Calculated properties

| Crystal | Symmetry | Functional | Real part of the dielectric function at 633 nm | Dielectric loss factor ε″ at 633 nm wavelength |
|---|---|---|---|---|
| RhPd₂In₄ | I4/mmm, No. 139 | r2SCAN meta-GGA | 0.00 | 8.7 |
| Y2Pd2In3 | C2/m | r2SCAN meta-GGA | -3.9 | 15 |
| Ta₄RuC₂ | Cmcm, No. 63 | r2SCAN meta-GGA | 7.1 | 22 |
| Ca₆Pd₅Zn | Immm, No. 71 | r2SCAN meta-GGA | -11 | 7.8 |
| Sr₂Cu₅Zn₄ | Fmmm, No. 69 | r2SCAN meta-GGA | -14 | 11 |
| YZn₄ | I4/mmm, No. 139 | r2SCAN meta-GGA | -7.8 | 7.5 |
| Ba₂CuAu₄Ga₃ | P4̄m2, No. 115 | r2SCAN meta-GGA | -9.0 | 19 |
| ZnGa6Al12 | R-3 | r2SCAN meta-GGA | -50 | 31 |